crystal, symmetry, method, theoretical band gap with spin-orbit coupling [eV], density [g/cm³], energy above competing phases [meV/atom]
ordered AgIn0.5Al0.5Te0.0625Se1.9375, P1, HSEsol, 1.43, 5.49, 4